GGA-PBEsol predicts that YZr5Ti6Ir6 [Cm] (middle pair) has a density of states within about 0.4 eV of the Fermi energy of 0.810 states/eV per atom.
r2SCAN+SOC gives the (100) surface plane of BaIrCu [C2/m] (slab thickness = 5.3 Å) (remark: doubtful: it includes the strain energy of another functional's geometry) a surface formation energy of 0.62 J/m².
GGA-PBEsol gives Bi replacing S in ordered Mg0.25Zn0.75S [P-43m] (1 out of 16) a total spin magnetic moment of the cell of 0.998 Bohr magnetons and a largest atomic spin magnetic moment of 0.318 Bohr magnetons.
HSE predicts that Na2MnBr2Cl2 [Pmm2] has a computed band gap of 4.75 eV.
r²SCAN gives a neutral Al-on-Sc antisite in ScCoAl5 [P4/mmm] (28-atom cell) a density of states within about 0.4 eV of the Fermi energy of 0.369 states/eV per atom.
PBEsol+DMFT gives the (10-10) surface plane of BaV2CoO8 [P-3] (slab thickness = 13.4 Å) a computed band gap of 0.28 eV.
GGA-PBEsol gives Mo replacing Cr in C40 CrSi2 (1 out of 9) an energy of substitution of -0.07 eV.
r²SCAN predicts that the (11-20) surface plane of Co3Pt3Ni [R3m] (slab thickness = 6.6 Å) has a surface formation energy of 2.05 J/m².
r2SCAN+SOC predicts that the (001) surface plane of SrAuP [P213] (slab thickness = 9.8 Å) (remark: doubtful: it includes the strain energy of another functional's geometry) has a surface formation energy of 0.78 J/m².
GGA-PBEsol gives the (11-20) surface plane of CdHgZn3Te5 [R3m] (slab thickness = 8.8 Å) a computed direct gap Eg,dir of 1.361 eV.
SevenNet-0 (machine-learned potential) predicts that the (11-20) surface plane of Cs2K2CdP2 [R-3m] (slab thickness = 11.5 Å) has a surface formation energy of 0.18 J/m².
GGA-PBEsol predicts that the (0001) surface plane of RhZn2Ga [P63/mmc] (slab thickness = 15.8 Å) has a surface formation energy of 1.20 J/m².
r²SCAN gives Cu replacing Ir (4-fold site) in Mg2TiIr5B2 [P4/mbm] (1 out of 20) a density of states within about 0.4 eV of the Fermi energy of 0.217 states/eV per atom.
WC predicts that Zn replacing Al (site 1 of 2) in alpha′-AlH3 (1 out of 18) (remark: doubtful: it includes the strain energy of another functional's geometry) has an energy of substitution of 2.70 eV.
r2SCAN+SOC gives the (001) surface of Ta2Mo2C3 [C2/m] (15.6 Å film) a density of states within about 0.2 eV of the Fermi energy of 0.385 states/eV per atom.
r²SCAN gives Fe replacing Cu (site 1 of 6) in Co2NiCu3 [P3m1] (Fe doping level: 5.56%) a density of states within about 0.4 eV of the Fermi energy of 0.702 states/eV per atom, a spin polarisation in the vicinity of the Fermi level of -56.24 %, a total spin magnetic moment of the cell of 28.23 Bohr magnetons and a largest atomic spin magnetic moment of 3.055 Bohr magnetons.